CuZn2GaTe4 in I-42m was studied in r2SCAN+rVV10, where its mean phonon frequency ⟨ω⟩ for Cu atoms equals 128 cm⁻¹, its mean phonon frequency ⟨ω⟩ for Zn atoms equals 141 cm⁻¹, its mean phonon frequency ⟨ω⟩ for Ga atoms equals 164 cm⁻¹ and its mean phonon frequency ⟨ω⟩ for Te atoms equals 119 cm⁻¹.